Simulation summary

Task: estimate the r²SCAN result for a neutral Ti vacancy in L12 TiCo3 in Pm-3m (Ti-rich).
Answer: formation energy before relaxation 3.11 eV

Q: What does r2SCAN+rVV10 give for AgOs2F12 in P-1?
A: The principal component of the electric field gradient at the osmium site is -6.40 ×10²¹ V/m², the (Vxx − Vyy)/Vzz at the Os site is 0.76, the magnitude of CQ(Os) is 133 MHz and the max. NQR freq. (Os) is 72.6 MHz.

Q: What does r2SCAN+U give for Ba₄MnSb₃O₁₂ in Im3̄m (at T = 300 K)?
A: The upper cut-off frequency enclosing 50% of the integrated spectral thermal conductivity κ(ω) is 61 1/cm and the upper cut-off frequency enclosing 90% of the integrated spectral thermal conductivity κ(ω) is 203 1/cm.

Task: estimate the r²SCAN result for the 197Au Mössbauer effect in SrPdAuGa₂ in P4/nmm.
Answer: quadrupole splitting (QS) at the Au site 0.85 mm/s, principal component of the electric field gradient at the gold site 8.00 ×10²¹ V/m² and (Vxx − Vyy)/Vzz at the Au site 0.00

Q: What does r²SCAN give for Mn₆AlGe in P4/mmm?
A: The magnitude of CQ(Ge) is 9.34 MHz and the max. NQR freq. (Ge) is 1.56 MHz.

Q: What does r2SCAN+U give for CrNb3(PO4)6 in R3 (at 300 K)?
A: The κL along a is 2.0 W/(m·K), the lattice contribution to the b-axis thermal conductivity is 2.0 W/(m·K) and the κ_lat (c axis) is 1.7 W/(m·K).

Q: What does r²SCAN give for NiAsO₂ in R3̄m?
A: The TC is 75 K, the mean-field critical temperature is 96 K, the paramagnetic Curie–Weiss temperature is 96 K and the width of the magnon spectrum is 47 meV.

Task: estimate the r2SCAN+rVV10 result for the NbAs(001) (I4₁md)/SrMg₂N₂(101̄1) (P3̄m1) interface (remark: this method failed a lab check: work of separation).
Answer: work of interfacial separation 0.72 J/m2

Q: What does r²SCAN give for Ca₃V₂Cu₂P₄ in P3̄m1 (remark: The state that began with all its spins parallel has lost its moments, and lies 95 meV per spin above this order in r2SCAN, which is far less than parallel spins do in the model. So its spins don't follow the model, and none of these values can be relied on)?
A: The Néel point is 548 K.

Q: What does r²SCAN give for the 197Au Mössbauer spectrum of LaAuGa4 in P21/m?
A: The quadrupole splitting (QS) at the Au site is -0.12 mm/s.

Task: estimate the r²SCAN result for NaSr₃Be₃(BO₃)₃F₄ in R3m.
Answer: root-mean-square displacement of Na along one axis at 0 K 0.070 Å, root-mean-square displacement of Sr along one axis at 0 K 0.042 Å, root-mean-square displacement of Be along one axis at 0 K 0.059 Å, root-mean-square displacement of B along one axis at 0 K 0.054 Å, root-mean-square displacement of O along one axis at 0 K 0.060 Å and root-mean-square displacement of F along one axis at 0 K 0.062 Å

Q: What does r2SCAN with HSE06 band edges give for a Hᵢ center in Ba₂Bi₂O₅ in P2₁/c (in the growth environment that most promotes this defect)?
A: The E_form (EF at midgap) is 0.01 eV.

Task: estimate the r2SCAN with HSE06 band edges result for a La_Ba center in Ba₂Sc₂(B₂O₅)(BO₃)₂ in C2/c (in the growth environment that most promotes this defect) (remark: further charges may be stable).
Answer: E_form (EF at midgap) -0.26 eV

Task: estimate the r²SCAN result for La₂Pt₃Ga₆ in P6̄2m.
Answer: principal component of the electric field gradient at the platinum site 11.3 ×10²¹ V/m² and (Vxx − Vyy)/Vzz at the Pt site 0.68

Q: What does r2SCAN+rVV10 give for Tl3AsS3 in R3m?
A: The root-mean-square displacement of Tl along one axis at 298 K is 0.184 Å, the root-mean-square displacement of As along one axis at 298 K is 0.132 Å and the root-mean-square displacement of S along one axis at 298 K is 0.162 Å.

Task: estimate the r2SCAN with HSE06 band edges result for Mn on Sn's site in AgSnO(AsO4) in C2/c (in equilibrium with the phases into which the crystal would decompose) (remark: further charges may be stable).
Answer: E_form (EF at midgap) 0.63 eV

Q: What does r2SCAN+rVV10 with HSE06 band edges give for LaMg₂(111) (Fd3̄m) on Cd₂GeAs₄(001) (Pnma) (remark: this method failed a lab check: a barrier's change between two metals on one substrate)?
A: The barrier height ΦBn is 0.28 eV and the barrier height ΦBp is 0.45 eV.

Task: estimate the HSE06 + SOC result for hole carriers in GaC₄N₂H₄Cl₃ in C2/c.
Answer: thermopower S with 1e+18 carriers/cm³ at 600 K 804 μV/K, thermopower S with 1e+19 carriers/cm³ at 600 K 606 μV/K, thermopower S with 1e+20 carriers/cm³ at 600 K 407 μV/K and thermopower S with 1e+21 carriers/cm³ at 600 K 209 μV/K

Task: estimate the HSE06 + SOC result for hole carriers in Lu₃ScO₆ in R3̄.
Answer: thermopower S with 1e+18 carriers/cm³ at 600 K 818 μV/K, thermopower S with 1e+19 carriers/cm³ at 600 K 620 μV/K, thermopower S with 1e+20 carriers/cm³ at 600 K 422 μV/K and thermopower S with 1e+21 carriers/cm³ at 600 K 228 μV/K

Task: estimate the HSE result for a V_H center in Sr₂(NO₃)(OH)₃ in P6̄2m.
Answer: (1+/0) level relative to the valence band maximum 1.08 eV, (1+/0) level's depth below the conduction band minimum 3.66 eV, (0/1-) level relative to the valence band maximum 3.12 eV and (0/1-) level's depth below the conduction band minimum 1.62 eV

Q: What does r2SCAN+rVV10 give for Tl3Cr2UTe6 in C2/m?
A: The U 5f electron count per atom (filled states) is 3.1, the occupied U 5f band center relative to the Fermi level is -0.66 eV, the Te 5s electron count per atom (filled states) is 1.7, the occupied Te 5s band center relative to the Fermi level is -11.29 eV, the Te 5p electron count per atom (filled states) is 4.4 and the occupied Te 5p band center relative to the Fermi level is -2.81 eV.

Task: estimate the r2SCAN+rVV10 result for the TbZn(110) (Pm3̄m)/La₂SiO₅(100) (P2₁/c) interface.
Answer: interfacial dipole shift 2.47 eV

Q: What does r2SCAN + SOC give for LiCrHfS₄ in Imma?
A: The MCA constant is 0.0057 MJ/m³ and the E_MCA is 0.0049 meV per magnetic atom.

Task: estimate the r²SCAN result for the 193Ir Mössbauer effect in Ru₂IrGa₃ in P4/mmm.
Answer: quadrupole splitting (QS) at the Ir site -0.76 mm/s, principal component of the electric field gradient at the iridium site -4.91 ×10²¹ V/m² and (Vxx − Vyy)/Vzz at the Ir site 0.00

Task: estimate the r²SCAN result for TlPdTc₂O₈ in P1̄.
Answer: magnetization M 0.00 μ_B/atom

Q: What does HSE06 + SOC give for electrons in Ta3Ru5B2 in P4/mbm?
A: The thermopower S with 1e+21 carriers/cm³ at 900 K is -5 μV/K.

Task: estimate the r²SCAN result for Cd₂OS in Cmc2₁.
Answer: root-mean-square displacement of Cd along one axis at 0 K 0.044 Å, root-mean-square displacement of O along one axis at 0 K 0.060 Å and root-mean-square displacement of S along one axis at 0 K 0.055 Å

Task: estimate the r2SCAN shifted to the HSE06 gap result for Ca₃NbN₃ in Cmcm.
Answer: direct contribution to the absorption coefficient at 589 nm 22 per μm

Q: What does r2SCAN+rVV10 give for the 197Au Mössbauer effect in Rb₂AuCdO in P2₁/m?
A: The quadrupole splitting (QS) at the Au site is -3.59 mm/s, the principal component of the electric field gradient at the gold site is -33.1 ×10²¹ V/m² and the (Vxx − Vyy)/Vzz at the Au site is 0.36.

Q: What does r²SCAN give for antiperovskite SrPt₃P?
A: The color parameter b* is 3.

Task: estimate the r2SCAN with HSE06 band edges result for Al on Ti's site in TiAs2O7 in C2/c (in the growth that favours it most) (remark: further charges may be stable).
Answer: formation energy in the 0 charge state with the Fermi level at the valence band maximum 1.89 eV

Task: estimate the r2SCAN shifted to the HSE06 gap result for KTlRhF₆ in P312.
Answer: real part of the complex refractive index at 589 nm 0.56